compound & symmetry & system & method & remark & result \\
\hline
In-Ga-Zn oxide (amorphous, 2:1:1 metal atomic ratio) & - & O atom (neighbours In at 2.10 Å (which has 6 O), Zn at 2.11 Å (4 O), In at 2.13 Å (6 O), In at 2.15 Å (5 O)), defect-free, melt-quenched sample 7, broadened by 1 eV, energy scale aligned to the experimental peak of ZnO & r2SCAN with half a core hole & not checked against measurements; a learned potential made the glass & maximum cross-section σ$_{max}$ of the 1st of 2 O K-edge absorption peaks 0.91 Mb; oxygen K-edge photoabsorption cross section at peak 2 of 2 1.06 Mb \\
La on Ni's site in amorphous Ni50Zr50 & - & mean over sites & RPBE on r2SCAN geometries & the same calculation in r2SCAN missed its lab check; a learned potential made the glass; only 1 site gave a value; sites were chosen for an easy hop of the host's atom & vacancy-hop activation energy relative to Ni self-diffusion (migration barrier difference minus binding energy) -0.61 eV \\
low quartz (silica) & - & sulfur–zirconium complex (S$_{O}$–Zr$_{Si}$), charge +3, spin 1/2, about C1 symmetry, nucleus: O with 1 S at 1.58 Å and 1 Si at 1.74 Å, 1.58 Å from the atom with the most spin & DFT-HSE06 & - & isotropic ¹⁷O hyperfine constant A$_{iso}$ -20.8 MHz; anisotropic ¹⁷O hyperfine coupling constant b (A∥ = a + 2b) -30.8 MHz; ¹⁷O NQCC -9.68 MHz; EFG asymmetry parameter η 0.20; Voronoi spin population of the atom 0.168 electrons; PAW-sphere s spin population of the atom 0.004 electrons \\
Si dangling bond back-bonded to three C atoms near the interface of SiO$_2$ on the polar (0001) and (000-1) faces of 4H-SiC & - & 0.8 Å into the 4H-SiC from interface 1, the Si face, (0001), of 4H-SiC against SiO2, total charge 0, reaction: Si• + HCl → Si-Cl + H & HISS & one path at one site in one model; an end point may not be fully relaxed; not checked against measurements & ΔE(∞), reactants and products each at infinite separation 1.56 eV \\
amorphous Al$_2$O$_3$ surface with OH at an areal density of 7.2 nm⁻² & - & N atom (bonded to 2 C and Zr, and to Al of the surface) of intact adsorbed Zr(NEtMe)4, coverage = 0.45/nm2 & PBEsol ΔSCF on r2SCAN+rVV10 geometries & not checked against measurements; one small patch, and a learned potential made the glass; the surface is metastable, as it has a lower form; at best metastable, as a reacted form is lower; a bond of the surface opens & N 1s BE shift (ref. N bonded to 2 C and Zr in TEMAZ gas) 0.62 eV \\
outward diffusion of N at the Si/Ti-terminated Ti5Si3(0001) surface & - & the most weakly bound atom of an adsorbed layer of 10.4 N atoms/nm² (5 per cell), with the others left on the surface, from its most stable site 2.15 to 4.3 Å deep to that up to 2.15 Å deep & BEEF-vdW on rescaled rev-vdW-DF2 geometries & not checked against measurements; metastable, as a structure with one of the layer's atoms under the surface lies lower; not the effective barrier, as the route passes a lower minimum that would trap the atom & energy of the saddle point relative to the starting site, without zero-point energy 2.33 eV \\
cubic diamond (carbon) & - & substitutional vanadium impurity, q = -1, S = 1, ~T$_d$ & r2SCAN on HSE06 geometries & - & spin population summed over all C atoms 0.39 electrons; spin population summed over all V atoms 1.61 electrons \\
bare monoclinic HfO2(-111) & - & surface O atom (bonded to Hf, and to C of the adsorbate; 0.5 Å above the adsorbate-free surface's top heavy atom) beside reacted CF2 (split into CF (on Hf and O) and F (on Hf)), coverage 0.76 per nm² & r2SCAN on r2SCAN+rVV10 geometries & other products may be lower & net Bader charge of the oxygen atom in the ground state -1.25 e; Bader charge on O in the core-hole state, including the charge of the hole -0.73 e \\
reaction Ni(tmeda)* → Ni(CH3N(CH3)CH2CHN(CH3)CH3)* + H* on Ni/Si-terminated NiSi(010) (axes b < a < c) & - & tmeda: tetramethylethylenediamine & optB88-vdW//rev-vdW-DF2 & the same calculation in rev-vdW-DF2 missed its lab check; the barrier may be too low, as DFT didn't follow the whole path; the barrier may be far too high, as the path may not begin at the reactant's lowest pose & activation barrier relative to the adsorbed reactant 1.28 eV \\
2L GaS (parallel, AbbA BccB → AbbA CaaC midpoint) & - & 4 GPa pressure applied perpendicular to the layers, first letter is the lowest site, anion sites in capitals & r2SCAN+rVV10 & not checked against measurements & ΔE (ΔH) relative to AbbA BccB stacking 41.89 meV per unit cell; interlayer separation measured between the facing planes of atoms 2.868 angstrom \\
BN & F-43m & Mg on B's site, charge +1, spin 1, about C3v symmetry, nucleus: B with 4 N at 1.51 to 1.58 Å, 1.51 Å from the atom with the most spin, mean of 3 alike & r2SCAN on HSE06 geometries & probably depends on the cell's size; in a test radical the isotropic part was over 25% off the all-electron value & isotropic ¹¹B hyperfine coupling constant -6.27 MHz; b(¹¹B) (A∥ = a + 2b) 0.36 MHz \\
reaction Ru(C2H5)Cp(CO)2* → Ru(C2H5)(CO)2* + (Cp)* on Ru(10-15) precovered with 1.8 (Cp) per nm² & - & periodic surface cell of 1.69 square nanometres & RPBE//rev-vdW-DF2 & the barrier may be far too high, as the path may not begin at the reactant's lowest pose; DFT didn't follow the whole path; it binds differently on the clean surface; the clean surface's value is doubtful & change in apparent activation energy relative to the clean surface, both measured from the gas phase 1.97 eV \\
tetragonal STO & - & vanadium replacing titanium, charge 0, spin 1/2, about C1 symmetry, nucleus: O with 2 Ti at 1.90 to 2.00 Å and 2 Sr at 2.69 to 2.72 Å, 4.29 Å from the atom with the most spin, mean of 2 alike & DD-PBE0 on HSE06 geometries & some of the distortion may be the host's own & isotropic ¹⁷O hyperfine constant A$_{iso}$ -0.23 MHz; anisotropic ¹⁷O hyperfine coupling constant b (A∥ = a + 2b) -0.55 MHz; ¹⁷O NQCC -1.04 MHz; Voronoi spin population of the atom 0.003 electrons \\
Nb_Hf in a-Hf$_{41}$Si$_{11}$N$_{48}$ & - & averaged over sites & RPBE on r2SCAN geometries & not checked against measurements; a learned potential made the glass; sites were chosen for an easy hop of the host's atom & dopant–vacancy pair binding energy, adjacent Hf vacancy, positive if attractive -0.28 eV \\
SiO$_2$ on InGaZnO$_4$ (both amorphous) & - & Ga atom (bonded to 3 O at 1.85 to 1.94 Å and 2 Zn at 2.74 to 2.79 Å; 1.6 Å from the defect's centre; 2.8 Å into the amorphous InGaZnO4 from the interface) at an O vacancy (charge 0; 2.2 Å into the amorphous InGaZnO4 from the interface) in a stack & HSE06 ΔSCF & atoms' shifts narrowly missed their lab check; one small model of the interface & gallium 2p binding energy minus its average over the interior of the amorphous InGaZnO$_4$ lacking the defect -0.02 eV \\
H diffusion along the Σ17 (410)[001] symmetric tilt grain boundary in fcc Cu & - & - & DFT-PBEsol & the same calculation in r2SCAN missed its lab check & ΔE$_{seg}$ (reference: most stable solute site in bulk Cu, negative = segregation favored) -0.26 eV \\
AlH(CH$_3$)$_2$(ads) on RuAl(110) with Al/Ru termination & - & - & rev-vdW-DF2 & this method missed its lab check on binding energies; some starts fell apart, so it may be short-lived & Gibbs free energy change on adsorption (harmonic) at 200 °C and 10 Pa -1.46 eV; Gibbs free energy change on adsorption (harmonic) at 300 °C and 10 Pa -1.19 eV; Gibbs free energy change on adsorption (harmonic) at 400 °C and 10 Pa -0.92 eV \\
rutile (titanium dioxide) & - & silver replacing titanium, charge -2, spin 1/2, about C2h symmetry, nucleus: Ti with 6 O at 1.85 to 2.00 Å, 3.58 Å from the atom with the most spin, mean of 4 alike & DD-PBE0 on HSE06 geometries & - & Voronoi spin population of the atom 0.008 electrons \\
In2O3 (Ia-3) with H on 1.04% of the O sites (4.8×10²⁰ cm⁻³) & - & periodic array of neutral dopants, at the undoped r2SCAN lattice, no spin-orbit coupling & DFT-r2SCAN & not checked against measurements & zone-folding-corrected Fermi velocity ratio v$_F$(doped)/v$_F$(undoped band) 0.95; Bloch character of the unfolded band at the Fermi energy 95 %; fraction of the band's weight on hydrogen at the Fermi surface 0.5 %; fraction of the band on the replaced host atom prior to doping, at the Fermi surface 0.4 % \\
the gas-phase ligand exchange Sn(N(CH3)2)4 + SiH2Cl2 → Sn(N(CH3)2)3Cl + SiH2ClN(CH3)2 & - & - & transition-state theory with Eckart tunneling on ωB97M-V//ωB97X-D3(BJ) & not checked against measurements; part of the path wasn't followed, so the barrier may be higher; a lower saddle may exist; overstated, as the saddle lies below the reactants & log₁₀ reaction probability per collision (100 °C, high-pressure limit) -5.9; log₁₀ reaction probability per collision (200 °C, high-pressure limit) -6.0; log₁₀ reaction probability per collision (300 °C, high-pressure limit) -6.1; log₁₀ reaction probability per collision (400 °C, high-pressure limit) -6.1 \\
beta-silicon nitride & P6$_3$/m & boron–carbon complex (B$_{Si}$–C$_{Si}$), total magnetic moment 1 μB for q = 0 and 0 μB for q = -1, metastable configuration at q = -1 & DFT-r2SCAN & the pair isn't bound at some charges; from an extrapolated curve; such barriers missed their lab check, and real ones can be far lower & E$_b$,p (classical, CC diagram, q = -1 before capture) 0.04 eV; nonradiative hole capture barrier in the Marcus approximation, charge state -1 before capture 0.02 eV \\
amorphous In-Ga-Zn oxide (In:Ga:Zn = 1:3:6) & - & H atom (of a hydroxyl; nearest O at 0.991 and 1.77 Å; its O has Zn at 1.94 Å (which has 4 O), Zn at 1.99 Å (5 O), Zn at 2.07 Å (5 O)) at interstitial H (charge +1; as a hydroxyl; nearest metals Zn at 2.3 Å, Zn at 2.4 Å, Zn at 2.5 Å, Ga at 2.8 Å and Zn at 2.8 Å) & LAK on r2SCAN geometries & such values missed their lab check, which had only other elements; a learned potential made the glass & C_Q (e²qQ/h) of ²H 0.213 MHz; EFG asymmetry parameter η 0.05 \\
amorphous In-Ga-O with In:Ga = 1:2 & - & O atom (of a hydroxyl; neighbours Ga at 1.91 Å (which has 5 O), Ga at 2.07 Å (5 O), In at 2.31 Å (6 O); H at 1.003 Å; 1.0 Å from the defect) at interstitial H (charge +1; as a hydroxyl; nearest metals Ga at 2.3 Å, Ga at 2.5 Å, Ga at 2.6 Å, In at 2.8 Å and In at 2.9 Å) & DFT-r2SCAN & such values missed their lab check; a learned potential made the glass; the sign means little, as η is near 1 & NQCC C_Q for ¹⁷O -4.54 MHz; EFG asymmetry parameter η 0.95 \\
otherwise H-terminated Ge(001)-(2×1) & - & reaction Ge2H6(g) → GeH3* + GeH3* (dissociative adsorption; GeH3 goes to the Ge atom and GeH3 to the P atom) at the two atoms of one dimer (bare Ge and bare P), 2.56 nm² simulation cell & r2SCAN+rVV10 & not checked against measurements & E$_{ads}$ before reaction (negative = bound) -0.35 eV; reaction energy from separated reactants to product -0.64 eV \\
gas-phase dissociative ionization e⁻ + Mg(OH)(hfac) → Mg(hfac) + OH⁺ + 2 e⁻ & - & hfac: hexafluoroacetylacetonato & ωB97M-V//ωB97X-D3(BJ) & not checked against measurements & thermochemical reaction threshold ΔE(0 K) 17.86 eV \\
amorphous In-Ga-Zn oxide (In:Ga:Zn = 5:1:6) & - & O atom (of those within 4 Å) whose 1s level changes most at interstitial H (charge -1) & r2SCAN ΔSCF & not checked against measurements; a learned potential made the glass; some sites include a lasting rearrangement of the glass; most sites probably have a lower form & 1σ spread of the O 1s core-level binding-energy shift over 28 sites 0.48 eV \\
HZO & Pc & carbon–silicon complex (C$_{O}$–Si$_{Hf}$), polar orthorhombic phase, Hf and Zr in alternate (001) planes, charge +1, spin 1/2, on the O site with 2 Hf and 1 Zr at a mean 2.11 Å, about C1 symmetry, nucleus: C with 1 O at 1.44 Å, 1 Si at 1.85 Å and 1 Zr at 2.45 Å, part of the defect and with the most spin & PBEsol on HSE06 geometries & - & ¹³C isotropic hyperfine parameter a$_{iso}$ 80.0 MHz; anisotropic ¹³C HFC A$_{aniso}$ (A∥ = A$_{iso}$ + 2A_aniso) 63.6 MHz; Voronoi spin population of the atom 0.692 electrons \\
amorphous Ga-Zn-O with Ga:Zn = 5:1 & - & O atom (bonded to 3 Ga; 2.89 Å from the defect) at interstitial H (charge +1; as a hydroxyl; nearest metals Ga at 2.3 Å, Ga at 2.4 Å, Ga at 2.7 Å, Ga at 2.9 Å and Ga at 3.0 Å) & DFT-r2SCAN & not checked against measurements; a learned potential made the glass; without the cell's charged background, about 0.2 eV higher per unit of positive charge; with the core hole its sign may differ & initial-state oxygen 1s core-electron binding energy minus its mean value in the film without defects 0.31 eV; O 1s binding energy shift without final-state effects, relative to the same atom in the absence of the defect 0.02 eV \\
gas-phase abstraction Ru(MeCp)2 + NH2 → Ru(cyclo[C(CH2)CHCHCHCH])(MeCp) + NH3 & - & - & transition-state theory with Eckart tunneling on PW6B95-D3(BJ)//ωB97X-D3(BJ) & not checked against measurements & log10 rate constant (cm3 molecule-1 s-1, 100 °C, high-P limit) -15.4; log10 rate constant (cm3 molecule-1 s-1, 200 °C, high-P limit) -15.0; log10 rate constant (cm3 molecule-1 s-1, 300 °C, high-P limit) -14.7; log10 rate constant (cm3 molecule-1 s-1, 400 °C, high-P limit) -14.4 \\
Si(100)-(2×1), with one Cl on each dimer atom, then modified (Cl replaced by F: 0.8 per nm²) & - & recoil ejection of SiF from the surface, kick along the outward normal to the group SiF as a whole, which has 3 Si-Si bonds to the surface and whose Si lies 1.95 Å below the highest atom, 1.18 nm² cell at 0 K, one trajectory after a recoil of 8.288 eV & r2SCAN molecular dynamics & - & restoring force on SiF at 9.09 fs 3.51 eV/Å; restoring force on SiF at 19.07 fs 4.77 eV/Å; restoring force on SiF at 31.17 fs 2.34 eV/Å; restoring force on SiF at 46.39 fs 0.87 eV/Å; restoring force on SiF at 64.98 fs 0.99 eV/Å; restoring force on SiF at 82.83 fs 0.75 eV/Å \\
tungsten & Im$\bar{3}$m & silver as a solute on the (110) face, Ag embedded in the topmost layer at the base of the step, replacing one W, Ag–Ag spacing 8.2 Å along the step, steps running along [1$\bar{1}$1] between 11.6 Å terraces on non-reconstructed vicinal (5 4 $\bar{1}$) & DFT-PBEsol & converged only to about 0.04 eV & work-function shift Δφ with respect to the clean surface 0.00 eV \\
SiH$_3$–Cl bond-breaking step SiH$_3$Cl* → SiH$_3$* + Cl* on Si-terminated t-WSi$_2$(112) with 9.6 CO nm⁻² preadsorbed & - & periodic surface cell of 1.24 square nanometres & rev-vdW-DF2 & this method missed its lab check on clean surfaces' barriers; the layer has a lower arrangement that the search missed; the surface itself rearranges; counts from the reactant's rearranged layer; the top may be too high, as its layer is in a higher form than the reactant's; the search may have missed a lower arrangement of the layer; may include a further rebuilding of the surface; the layer is metastable & transition-state level on the energy profile, with the gas-phase reactant as zero 1.05 eV \\